Calculated properties

Ca3PtAl3Sn2 in P-62m, (10-10) surface, 12.5 Å film by HSE06 hybrid DFT (remark: doubtful: it includes the strain energy of another functional's geometry) => E_surf 0.9 J m-2